Computed values

Ga4CrV7N4 in P-3m1, #164 was studied in r2SCAN, where its ρ equals 6.65 g/cm3, its energy relative to competing phases equals 25 meV/atom, its cohesion energy equals 4.98 eV/atom and its density of states at the Fermi level equals 0.59 per eV per atom.
Experimentally, ZnSnSb2 (sphalerite, F-43m) has a density of 5.67 g/cm³. Within r²SCAN+rVV10, zinc tin antimonide (ZnSnSb2) in P2/m, #10 is found to have a ρ of 5.55 g/cm3, a cohesion energy of 2.69 eV/atom and a density of states at the Fermi level of 0.03 per eV per atom.
Within r²SCAN+rVV10, TaRuBiO7 in P21, #4 is found to have a ρ of 7.77 g/cm3, an energy relative to competing phases of 67 meV/atom and a cohesion energy of 5.55 eV/atom.
Lu2NiO4 in P-1 was studied in r²SCAN+U, where its ρ equals 9.59 g/cm3 and its energy relative to competing phases equals 89 meV/atom.
As measured, NiSi (orthorhombic, Pnma) has a density of 5.97 g/cm³ (calculated from X-ray lattice constants). epsilon-FeSi-type nickel monosilicide was studied in r2SCAN, where its ρ equals 6.48 g/cm3, its energy relative to competing phases equals 108 meV/atom, its cohesion energy equals 5.03 eV/atom and its density of states at the Fermi level equals 0.30 per eV per atom.
Within r²SCAN+rVV10, HfBiYO5 in Pna21, #33 is found to have a ρ of 8.32 g/cm3, an energy relative to competing phases of 82 meV/atom and a cohesion energy of 6.52 eV/atom.
Within r2SCAN, NiMoSi in Pnma, #62 is found to have a ρ of 8.06 g/cm3, a cohesion energy of 5.47 eV/atom and a density of states at the Fermi level of 0.545 per eV per atom.
Within r²SCAN+rVV10, AuSb4P5 in P-1 is found to have a ρ of 5.77 g/cm3, an energy relative to competing phases of 72 meV/atom, a cohesion energy of 3.24 eV/atom and a density of states at the Fermi level of 0.20 per eV per atom.
Within r²SCAN+rVV10, MgGe2Bi2 in I41/amd, #141 is found to have a ρ of 6.18 g/cm3, an energy relative to competing phases of 227 meV/atom, a cohesion energy of 2.88 eV/atom and a density of states at the Fermi level of 0.21 per eV per atom.
Zr6SnSi2 in P4/mbm was studied in r2SCAN, where its ρ equals 6.49 g/cm3, its energy relative to competing phases equals 47 meV/atom, its cohesion energy equals 5.90 eV/atom and its density of states at the Fermi level equals 0.45 per eV per atom.
Within r2SCAN, Co2TcB in Cmcm, #63 is found to have a ρ of 9.28 g/cm3, an energy relative to competing phases of 83 meV/atom, a cohesion energy of 5.60 eV/atom and a density of states at the Fermi level of 0.90 per eV per atom.
Within r2SCAN, In3AgCu2 in Cm, #8 is found to have a ρ of 8.39 g/cm3, an energy relative to competing phases of 21 meV/atom, a cohesion energy of 3.02 eV/atom and a density of states at the Fermi level of 0.31 per eV per atom.
InRuCa3P4 in Cmc21, #36 was studied in r2SCAN, where its ρ equals 3.78 g/cm3, its energy relative to competing phases equals 77 meV/atom, its cohesion energy equals 4.17 eV/atom and its density of states at the Fermi level equals 0.15 per eV per atom.
AgFeO4Se in P21, #4 was studied in r²SCAN+U+rVV10, where its ρ equals 5.17 g/cm3 and its energy relative to competing phases equals 108 meV/atom.
Mo3S7 in C2 was studied in r²SCAN+rVV10, where its ρ equals 4.38 g/cm3, its energy relative to competing phases equals 13 meV/atom and its cohesion energy equals 4.83 eV/atom.
WTaAuTe5 in P1, #1 was studied in r²SCAN+rVV10, where its ρ equals 8.39 g/cm3, its energy relative to competing phases equals 92 meV/atom, its cohesion energy equals 4.27 eV/atom and its density of states at the Fermi level equals 0.35 per eV per atom.
Within r2SCAN, HfGdLiO4 in P4122, #91 is found to have a ρ of 6.68 g/cm3, an energy relative to competing phases of 158 meV/atom and a cohesion energy of 6.62 eV/atom.
NiSnTe3 in P21/m was studied in r²SCAN+rVV10, where its ρ equals 6.95 g/cm3, its energy relative to competing phases equals 41 meV/atom, its cohesion energy equals 3.40 eV/atom and its density of states at the Fermi level equals 0.36 per eV per atom.
Within r²SCAN+rVV10, Rh2Nb3As2 in C2/m, #12 is found to have a ρ of 9.49 g/cm3, an energy relative to competing phases of 146 meV/atom, a cohesion energy of 6.00 eV/atom and a density of states at the Fermi level of 0.66 per eV per atom.
NbSr in Cmcm, #63 was studied in r2SCAN, where its ρ equals 4.75 g/cm3, its energy relative to competing phases equals 832 meV/atom, its cohesion energy equals 3.28 eV/atom and its density of states at the Fermi level equals 0.78 per eV per atom.
Within r2SCAN, VPdSe4 in P63/mmc, #194 is found to have a ρ of 6.13 g/cm3, an energy relative to competing phases of 66 meV/atom, a cohesion energy of 3.67 eV/atom and a density of states at the Fermi level of 0.28 per eV per atom.
Within r²SCAN+rVV10, NbAuSe4 in P2/m, #10 is found to have a ρ of 6.82 g/cm3, an energy relative to competing phases of 93 meV/atom, a cohesion energy of 4.04 eV/atom and a density of states at the Fermi level of 0.16 per eV per atom.
Within r²SCAN+rVV10, Hf2CoSe6 in P-3m1, #164 is found to have a ρ of 7.27 g/cm3, an energy relative to competing phases of 64 meV/atom, a cohesion energy of 4.93 eV/atom and a density of states at the Fermi level of 0.23 per eV per atom.
Within r²SCAN+rVV10, BiMg2Se3F in P1 is found to have a ρ of 5.63 g/cm3, an energy relative to competing phases of 73 meV/atom and a cohesion energy of 3.71 eV/atom.